GFN1-xTB (tight binding) run on monoclinic In4AlGaN6 [Pm], +2% [100] uniaxial strain (remark: without LO-TO splitting) finished: highest-frequency Γ mode without LO–TO splitting = 480 cm-1